GGA-PBEsol gives monoclinic CdGa2GeO6(001) (No. 15) (film 10.5 angstroms in thickness) an ionization energy of 7.05 eV.
HSE gives trigonal Zn2InSb2(10-11) (No. 164) (film 13.4 angstroms in thickness) a density of states within about 0.2 eV of the Fermi level of 0.311 states/eV per atom.